First-principles data

alpha-Al2O3 (space group R-3c), F on O's site next to F on O's site, charge -1, spin 1/2, about C1 symmetry, nucleus: F with 3 Al at 1.83 to 2.11 Å and 1 F at 2.06 Å, part of the defect, 3.01 Å from the atom with the most spin | r2SCAN on HSE06 geometries (remark: this charge is never the stable one; in a test radical the isotropic part was over 25% off the all-electron value) | a_iso(¹⁹F): -1.49 MHz | anisotropic hf coupling A_aniso of ¹⁹F (A∥ = A_iso + 2A_aniso): 0.92 MHz